| Crystal | Symmetry | System | Functional | VBM depth below vacuum [eV] |
|---|---|---|---|---|
| AgBiF$_4$ (silver bismuth fluoride) | I4$_1$md, No. 109 | (110) facet, slab thickness = 10.8 Å | HISS+SOC | 8.46 |